First-principles data

We ran BEEF-vdW on Fe₆Co₆NiPd [Amm2, No. 38] (remark: doubtful: it includes the strain energy of another functional's geometry) and found that its energy relative to the composition-weighted average of Fe₃Co₃Pd and Fe₃Co₃Ni in their I4mm forms is 14.12 meV atom⁻¹.